First-principles data

With HSE06, we obtain for Hf2MoAu (Fm-3m) a B0 of 167 GPa.